First-principles data

| compound | space group | case | theory | remark | surface energy σ [J/m^2] |
|---|---|---|---|---|---|
| HgTl$_{4}$S$_{2}$ (mercury thallium sulfide) | P$\bar{1}$ | (100)-oriented surface, 15.5 Å slab | r2SCAN meta-GGA | - | 0.20 |
| CaSnO3 | Cmcm | (110) surface, 12.0 Å film | DFT-LDA | doubtful: it includes the strain energy of another functional's geometry | 1.75 |
| Cs$_{2}$TlVSe$_{4}$ (cesium thallium vanadium selenide) | I$\bar{4}$2m | (100)-oriented surface, 12.7 Å slab | r2SCAN meta-GGA | - | 0.18 |
| Ba2Sr8Mg | C2/m | (110) surface, 6.1 Å film | HSE06 hybrid DFT | doubtful: it includes the strain energy of another functional's geometry | 0.38 |